DFT results

crystal, space group, case, method, remark, result
trigonal Al₂InN₃(10-10), "P-3m1, No. 164", t_film = 5.2 Å, hybrid DFT (HSE06), "doubtful: the k-points may have missed a band edge, or a crossing of bands", IP 3.96 eV
ScAlN2, P4/mmm, "(110) surface, 6.4 Å film", PET-OMAD-S (machine-learned potential), -, surface energy γ 1.19 J m-2
Li2ScInO4, I-4m2, -, hybrid DFT (HSE06), -, computed electronic band gap 4.54 eV
monoclinic Cd₄SeTe₃(010), "Cm, No. 8", t_film = 6.9 Å, DFT-PBE, -, computed electronic band gap 1.66 eV
trigonal S₃SeZr₂, "P3m1, No. 156", "Se_S[0] (site 3 of 3), 24 atoms/cell", PBE+D3(BJ), -, mean outward displacement of first-shell atoms from the defect site 0.068 Å; largest displacement of a host atom 0.275 Å
HfZr3O8, I-42m, "Y substituting for Zr (site 1 of 2), 1 in 6", DFT-PBEsol, -, total spin moment per cell 0.915 μ_B; maximum atom-resolved spin moment 0.097 μ_B
orthorhombic Al₂GaIn₅P₈, "Amm2, No. 38", -, PET-OMat-S (machine-learned potential), -, shear modulus (VRH average) 36.09 GPa; VRH Young's modulus 91.58 GPa; ω_max(Γ) of the simulation cell 410.5 1/cm; mixing energy relative to Ga₃AlP₄ and In₃AlP₄ in the Pmm2 structure 7.282 meV atom⁻¹
orthorhombic Al₄HfO₁₀Zr, "Amm2, No. 38", -, MACE-MPA-0 (machine-learned potential), doubtful: the cell and its end members may not have kept one structure, mixing energy relative to Al₂ZrO₅ and Al₂HfO₅ in the Cmcm structure -0.140 meV atom⁻¹
tetragonal N₄VZr₃, "P4/mmm, No. 123", "Pb_V, substituted fraction x = 1/4", DFT (LDA), doubtful: it includes the strain energy of another functional's geometry, substitution energy E_sub 4.40 eV
tetragonal tungsten digermanide, "I4/mmm, No. 139", "Bᵢ[0], 27 atoms/cell", DFT-PBEsol, -, "near-Fermi-level density of states (DOS, window half-width ≈ 0.4 eV) 0.274 states/eV per atom"
nickel subsulfide, -, "(10-11)-oriented film, thickness ≈ 12 Å", r2SCAN+rVV10, -, "near-Fermi-level density of states (DOS, window half-width ≈ 0.2 eV) 0.519 states/eV per atom"
LuScSi2O7, C2, "Cl substituting for O (site 3 of 4), 1 in 21", r2SCAN+rVV10, doubtful: it includes the strain energy of another functional's geometry, substitution energy E_sub 5.06 eV
AlB2N3, P3m1, -, DFT-PBEsol, -, unit-cell parameter a 2.744 Å; c 6.776 Å; crystal density 3.405 g/cc; mean nearest-neighbour distance 1.591 Å; mean B–neighbor distance (4 nearest neighbors) 1.633 Å
WMo2, C2/m, "Pb substituting for Mo (next to 4 Mo and 4 W), 25% Pb", PBE+rVV10L, -, "near-Fermi-level density of states (DOS, window half-width ≈ 0.4 eV) 0.629 states/eV per atom"
monoclinic NbO₅Ta(010), "P2₁/m, No. 11", t_film = 5.7 Å, HSE06@PBE, -, computed electronic band gap 4.18 eV
Ti3CN2, P-3m1, "(10-10) surface, 10.5 Å film", DFT-PBE, -, mean nearest-neighbour distance 2.021 Å; slab thickness d between the centres of the outermost atoms 9.221 Å; minimum nearest-neighbour distance 1.893 Å